{"formula": "BeCN2", "sg": "I-4m2", "case": "(100) surface, 8.9 Å film", "xc": "HISS", "calculated Eg (direct) [eV]": 6.099}
{"formula": "ordered CsNa0.5Li1.5As", "sg": "Pm, No. 6", "case": "neutral Va_{Li} defect (next to 3 As, 1 Li and 2 Na), 32-atom cell, from the pure elements", "xc": "vdW-DF3-opt1", "energy of formation [eV]": 1.09}
{"formula": "CdPb2S2Se", "sg": "P1, No. 1", "xc": "MACE-MPA-0 (machine-learned potential)", "ΔHf [eV atom⁻¹]": -0.53}
{"formula": "Mn6Co5Ni", "sg": "Immm", "xc": "r2SCAN+rVV10", "cell volume per atom [Å³ per atom]": 11.5}
{"formula": "TiSn3S8", "sg": "R-3m", "case": "neutral S vacancy (next to 2 Sn and 1 Ti), 24-atom cell, from the pure elements", "xc": "MACE-MPA-0 (machine-learned potential)", "energy of formation [eV]": 1.09}
{"formula": "(10-10)-oriented Al3Ca3NiSi2 surface", "sg": "P-62m, No. 189", "case": "17.7 Å film", "xc": "DFT (PBEsol)", "calculated bandgap energy [eV]": 0.00}
{"formula": "ordered Sn0.5Ge0.5In2Se4", "sg": "R3m, No. 160", "xc": "r2SCAN meta-GGA", "lattice parameter a [angstrom]": 8.142, "c [angstrom]": 20.48}
{"formula": "La2N3OTa", "sg": "Immm, No. 71", "case": "neutral Va_{N} defect (next to 2 Ta), 35-atom cell", "xc": "AM05", "remark": "doubtful", "total spin moment ms of the cell [μB]": 0.006, "highest spin moment of any atom [μB]": 0.001}
{"formula": "SeTeZr", "sg": "Cm, No. 8", "xc": "r2SCAN+D3(BJ)", "calculated bandgap energy [eV]": 0.00}
{"formula": "Al2Au2Zn", "sg": "Pmmn, No. 59", "xc": "r2SCAN+rVV10+SOC", "remark": "doubtful: it includes the strain energy of another functional's geometry", "ΔHf [eV atom⁻¹]": -0.38}
{"formula": "CdP2Sn chalcopyrite", "case": "Cl_{P} defect, 1 in 16", "measured": "undoped CdP2Sn (I-42d): band gap = 1.23 eV (77 K, direct, A transition, photoluminescence)", "xc": "HISS", "calculated largest energy gap near the Fermi level [eV]": 1.252, "calculated HOMO-LUMO energy gap ΔEHL [eV]": 1.252}
{"formula": "O4Rb2U", "sg": "I4/mmm, No. 139", "case": "neutral Rb_{i} defect, 35-atom cell, from the pure elements", "xc": "TM", "remark": "doubtful: it includes the strain energy of another functional's geometry", "energy of formation [eV]": 0.45}
{"formula": "AsBaSc", "sg": "P4/nmm, No. 129", "case": "Sb_{As} defect, 1 in 8", "xc": "PET-OMat-S (machine-learned potential)", "ΔE_sub [eV]": 0.57}
{"formula": "AsGa2InSb2", "sg": "Imm2, No. 44", "xc": "HSE06 hybrid DFT", "calculated Eg (direct) [eV]": 0.594}
{"formula": "RbFe2Te3", "sg": "C2221", "case": "Co substituting for Fe, 1 in 8", "xc": "r2SCAN meta-GGA", "lattice parameter a [angstrom]": 10.30, "b lattice parameter [angstrom]": 12.70, "c [angstrom]": 6.054, "mean dopant-site bond length (CN = 7) [angstrom]": 2.738, "relative variation of the volume per atom [%]": -0.203}
{"formula": "AuBiInNi3", "sg": "P3m1, No. 156", "xc": "DFT (PBEsol)", "density of states N(E) averaged over approximately EF ± 0.4 eV [states/eV per atom]": 0.567}
{"formula": "(010)-oriented Ba2O6ReSr surface", "sg": "C2/m, No. 12", "case": "11.9 Å film", "xc": "HSE06 hybrid DFT", "remark": "doubtful: it includes the strain energy of another functional's geometry", "surface energy per unit area [J/m²]": 0.76}
{"formula": "Hf2ZrV2Se10", "sg": "C2/m", "xc": "r2SCAN+D3(BJ)", "lattice parameter a [angstrom]": 13.77, "b lattice parameter [angstrom]": 3.636, "c [angstrom]": 13.96, "interaxial angle β in the conventional cell [degrees]": 91.37}
{"formula": "(010)-oriented ordered In0.5Al0.5P0.5As0.5 surface", "sg": "Cm, No. 8", "case": "6.1 Å film", "xc": "WC", "calculated bandgap energy [eV]": 0.56}
{"formula": "hexagonal Ga2S3", "case": "Pb_{Ga} defect (site 2 of 2), 1 in 12", "xc": "DFT (PBEsol)", "total spin moment ms of the cell [μB]": 1, "highest spin moment of any atom [μB]": 0.258}
{"formula": "RaBiO2I", "sg": "Cmcm", "case": "(100) surface, 6.2 Å film", "xc": "DFT (PBEsol)", "IP [eV]": 6.26}
{"formula": "Ag6MgY", "sg": "C2/m, No. 12", "case": "Pb_{Ag} defect (next to 8 Ag, 3 Mg and 1 Y), 4.17% Pb", "xc": "HSE06 hybrid DFT", "density of states N(E) averaged over approximately EF ± 0.4 eV [states/eV per atom]": 0.313}
{"formula": "CGaHf2", "sg": "R3m, No. 160", "case": "Sn_{Ga} defect, 1 in 7", "xc": "optB88-vdW", "density of states N(E) averaged over approximately EF ± 0.4 eV [states/eV per atom]": 0.331}
{"formula": "(100)-oriented AgI2Rb surface", "sg": "I-4m2, No. 119", "case": "4.5 Å film", "xc": "DFT (PBEsol)", "surface energy per unit area [J/m²]": 0.15}